{"compound": "free-standing TiO2(110) thin film (rutile, P42/mnm, 6 cation layers)", "system": "2×1 cell, bare, 1 Zn and 1 V_O per 38 Å² cell with Zn substituted for Ti, dopants in the outermost cation layer", "method": "r2SCAN+rVV10", "remark": "this method missed its lab check", "segregation energy from the film center, negative if favorable [eV per Zn]": -0.422}
{"compound": "polar o-phase (Pca21) ZrO2 (001) film with 6 layers of metal ions and vacuum on both sides", "system": "c-axis polarization, 1×2 cell (53 Å²) containing 1 O vacancy and 1 Zn in place of Zr, the dopants in the outermost cation plane on the P+ side, with 2 OH⁻ adsorbed on P+ and 2 H⁺ on P−", "method": "one-shot HSE06 on r2SCAN+rVV10 orbitals and geometries", "remark": "the same calculation in r2SCAN+rVV10 missed its lab check; the doped film is only metastable; the doped film is only metastable with the dopants in the middle; includes a rearrangement of a face with the dopants in the middle", "segregation energy from the film center, negative if favorable [eV per Zn]": -0.234}
{"compound": "T-phase (P42/nmc) Hf0.5Zr0.5O2 (101) film with 6 layers of metal ions and vacuum on both sides", "system": "hkl referred to a 3.6×3.6×5.2 Å cell, Hf/Zr alternating planes, clean surfaces, 1 Zn substituting Hf and 1 O vacancy per 45 Å², dopants in cation layer 2", "method": "r2SCAN+rVV10", "remark": "this method missed its lab check; the doped film is only metastable; the doped film is only metastable with the dopants in the middle; includes a rearrangement of a face with the dopants in the middle", "segregation energy from the film center, negative if favorable [eV per Zn]": -1.001}